Calculated properties

## amorphous SiO2 after drying, with 1.4 free OH/nm² and exposed, strained Si centers, C atom (bonded to H and 2 C; one of 5 alike) of intact adsorbed SiPh(OMe)3, coverage = 0.69/nm2
r²SCAN on r²SCAN+rVV10 geometries results
remark: one small patch, and a learned potential made the glass; the surface is metastable, as it has a lower form; at best metastable, as a reacted form is lower
Bader charge of C (ground state): 0.05 e
Bader charge of C (with the core hole, counting its charge): -1.23 e
adsorbate's gain of Bader electrons with the core hole (which overstates the charge transfer): 0.05
range of the initial-state C 1s shifts over the like atoms (highest less lowest): 0.24 eV

## 4H-SiC, Co_i defect, polytype 4H, total charge Q = -1
r²SCAN results
Bader charge of C (mean over 4 atoms 2.0 Å from the defect's centre): -2.67 e
Bader charge of Si (mean over 6 atoms 2.2 Å from the defect's centre): 2.66 e
Bader charge of C (mean over 5 atoms 3.6 Å from the defect's centre): -2.74 e
Bader charge of Si (mean over 4 atoms 3.8 Å from the defect's centre): 2.77 e
Bader charge of C (one atom 4.8 Å from the defect's centre): -2.75 e

## bare Cu(111), C atom (bonded to 3 H and C; one of 4 alike) of intact adsorbed (di-sec-butylamino)silane, coverage 1.14 per nm²
r²SCAN on r²SCAN+rVV10 geometries results
remark: the hole is probably overscreened in this small cell
Bader charge of C (with the core hole, counting its charge): -1.10 e
adsorbate's gain of Bader electrons with the core hole (which overstates the charge transfer): 0.47

## OH-terminated amorphous Al2O3 (7.2 OH nm⁻²), C atom (bonded to 3 H and C; one of 6 alike) of intact adsorbed W(NtBu)2(NMe2)2, coverage = 0.45/nm2
r²SCAN on r²SCAN+rVV10 geometries results
remark: one small patch, and a learned potential made the glass; the surface is metastable, as it has a lower form; at best metastable, as a reacted form is lower
Bader charge of C (ground state): 0.05 e
Bader charge of C (with the core hole, counting its charge): -1.09 e
adsorbate's gain of Bader electrons with the core hole (which overstates the charge transfer): 0.09
range of the initial-state C 1s shifts over the like atoms (highest less lowest): 0.39 eV